At the RPBE on r2SCAN geometries level, Ti substituting for Zr in amorphous Cu$_{50}$Zr$_{50}$ (unweighted average over sites) (remark: not checked against measurements; a learned potential made the glass; only 1 site gave a value; sites were chosen for an easy hop of the host's atom) shows a vacancy binding energy, E$_b$, with a neighbouring Zr vacancy (positive if attractive) of -0.22 eV. At the r2SCAN+rVV10 level, the band of the antisymmetric W-F stretch of F bonded to W (mixed with the motion of the slab's own bonds; the higher in wavenumber of 2 such; 2 modes per cell) at the reacting site after the step O-SiMe3* + WF6 → O-WF5* + SiMe3F (earlier: SiMe3(NMe2) binds at O-H and loses NMe2 as HNMe2) on α-cristobalite SiO$_2$(101) with a single-silanol density of 4.9 nm⁻² (cell area 1.6 nm²) (remark: not checked against measurements; the product may have lower forms; less sure, as it couples to atoms that were held) shows an IR intensity per cell from the dynamic dipole normal to the surface of 17 km/mol. According to HSE06, an As vacancy close to the interface between Al$_2$O$_3$ and the As-terminated GaAs(001) surface (9.4 Å into the GaAs from interface 1, the upper As-terminated (001) face of GaAs against Al2O3, at a site bonded to 4 Ga) (remark: one site in one model; a metastable level; this method missed its lab check; includes rebonding) has a defect transition level above the valence band of GaAs for charge 0 → -1, without lattice relaxation after the transition of 1.09 eV, an E$_{relax}$ after vertical transition (0 → -1) of 0.44 eV, a defect transition level above the valence band of GaAs for charge -1 → 0, without lattice relaxation after the transition of 0.11 eV, an E$_{relax}$ after vertical transition (-1 → 0) of 0.54 eV and a ΔQ (0/-1) of 12.6 amu^½ Å. At the r2SCAN+rVV10 with HSE06 band edges level, B in an interstitial position in rhombohedral bismuth triselenide (space group R$\bar{3}$m) (remark: a lower state may be missing; this method missed its lab check) shows a highest stable charge state of 3 e and a lower end of the stable charge-state range of 0.00 e. At the HSE06 level, a complex of Mg on the Al site and Zr on the Al site in wurtzite aluminium nitride (space group P6$_3$mc) (charge +1, spin 1/2, about Cs symmetry, nucleus: N with 3 Al at 1.91 Å and 1 Mg at 2.18 Å, with the most spin) shows a smallest-magnitude principal value of the ¹⁴N hyperfine tensor of -13.9 MHz, a ¹⁴N A-tensor eigenvalue of intermediate magnitude of -13.9 MHz, a largest-magnitude principal value of the ¹⁴N hyperfine tensor of 79.2 MHz and a core spin-polarisation contribution to the ¹⁴N Fermi contact term of -30.8 MHz. According to HSE06, P21/c ZrO$_2$ with S substituting for 1.56% of the anions (supercell of Zr$_{32}$O$_{63}$S, σ$_{ij}$ = 0 for all components) (remark: not checked against measurements) has a shortest edge length of the pseudo-cubic unit cell of 5.154 Å, an intermediate-length cell edge in the pseudocubic setting of 5.239 Å and a max(a$_{pc}$, b$_{pc}$, c$_{pc}$) of 5.290 Å. At the r2SCAN level, an O atom (bonded to 3 In and 1 Zn; 3.51 Å from the defect) (the lower in coupling of 2 such) at an O vacancy holding one H (charge -1; as H on metal; the missing O was bonded to 3 In; nearest metals In at 1.8 Å, In at 2.1 Å, In at 2.7 Å, In at 3.5 Å and In at 3.6 Å) in amorphous InZnO_x (In/Zn = 2/1) (remark: such values missed their lab check; a learned potential made the glass; it may ionize in a larger cell; metals trap two of the electrons, and in HSE06 such forms are almost never as stable as charge +1) shows a ¹⁷O C_Q of 1.70 MHz and an EFG tensor asymmetry of 0.40. At the binary-encounter-Bethe (BEB) theory on G0W0 levels//ωB97X-D3(BJ) level, gaseous RuH2F2 (name: difluorodihydridoruthenium) (remark: not checked against measurements) shows a total EI cross section (12 eV) of 0.0849 Å², a total EI cross section (15 eV) of 0.607 Å², a total EI cross section (20 eV) of 2.39 Å², a total EI cross section (30 eV) of 5.02 Å², a total EI cross section (50 eV) of 7.40 Å² and a total EI cross section (70 eV) of 8.25 Å². At the HSE06 level, a single F-for-O substitution in an amorphous oxide with cation composition In:Ga:Zn = 5:1:3 (remark: a learned potential made the glass; not checked against measurements; the sites that gave a value needn't be typical) shows a σ(ΔE$_{rxn}$) over sites for filling V_O from ½F$_2$ (q = +2 → +1, E$_F$ = E$_C$) of 0.36 eV. At the r2SCAN level, C trapped at a vacancy of N in HfN (space group Fm-3m) (C next to 6 Hf, including the vacancy's formation, C taken from diamond, removed N referred to the pure element) (remark: not checked against measurements) shows an E$_{sol}$ (no ZPE) of 1.03 eV. According to BEEF-vdW on rev-vdW-DF2 geometries, an ordered monolayer of the aminosilane C15H35NOSi (O-H* + R-SiMe2(NMe2) → O-SiMe2R* + HNMe2, R = 11-hydroxyundecyl) on 4H-SiC(0001), with one OH on each top Si atom (2.04 molecules per nm², 1 per cell) (remark: not checked against measurements; on the hexagonally stacked one of this polytype's two terraces; the reference surface relaxed to a lower form) has a per-molecule reaction energy ΔE$_r$ (from the uncoated surface and gaseous reactant, ΔE$_r$ < 0 favorable) of -0.69 eV. According to rev-vdW-DF2, Rh(CH$_2$CHCH$_2$)$_2$ adsorbed on the Rh(111) surface precovered with 3.8 × 10^14 I atoms/cm² (surface cell area 1.57 nm²) has a net atoms-in-molecules (AIM) charge of the adsorbate of -0.13 e, a work function change upon adsorption, ΔΦ of -0.17 eV and an ω$_{max}$ of the adsorbate (harmonic) of 3104 cm⁻¹. At the rev-vdW-DF2//r2SCAN+rVV10 level, diamond(111), with one H on each top C atom, after adsorbing 2.3 O per nm² (0.88 nm² cell) (remark: r2SCAN+rVV10 missed its lab check on level shifts) shows a modification-induced vacuum level shift, measured against the potential deep inside the slab of 0.26 eV. At the PBEsol on r2SCAN+rVV10 geometries level, a free-standing (001) film of 6 cation layers cut from polar orthorhombic (Pca21) Hf0.5Zr0.5O2 (polar axis c, Hf and Zr in alternate planes, 1×2 cell, with 2 × (OH⁻ added on the positive face and H⁺ added on the negative face), doped with 1 Be for Hf and 1 O vacancy per 53 Å² cell, dopants in the outermost cation layer at the polarization's positive face) (remark: not checked against measurements; includes a lasting rearrangement of the host; sensitive to the arrangement of H) shows a Δ[E$_{vac}$(+P face) − E$_{vac}$(−P face)] on doping of 0.15 eV. According to r2SCAN, GaAs (F-43m) with Tl on 6.25% of the Ga sites (1.4×10²¹ cm⁻³) (periodic array of neutral dopants, at the undoped r2SCAN lattice, no spin-orbit coupling) (remark: not checked against measurements) has a shift of the valence band maximum on doping, referenced to the host atomic cores of 0.059 eV, an unfolded weight at the valence band edge E$_v$ of 96 %, a Tl share of the VB edge of 2.8 %, a conduction-band shift ΔE$_c$ relative to the undoped crystal, aligned at the host cores of -0.016 eV, a retained spectral weight at the conduction band minimum (CBM) of 100 % and a Tl character at the bottom of the conduction band of 3.9 %. At the r2SCAN level, vacancy-mediated Ca diffusion in elemental ruthenium (space group P6$_3$/mmc) (on the Ru sublattice, in a pair with one Ru vacancy) shows a calcium Bader net charge in the minimum-energy state of 1.17 e, a magnetic moment of the calcium atom in the minimum-energy configuration of 0 μ_B, a relaxation volume in the lowest-energy state of 3.7 Å³ and a shortest Ca-Ru distance in the lowest-energy state of 2.61 Å.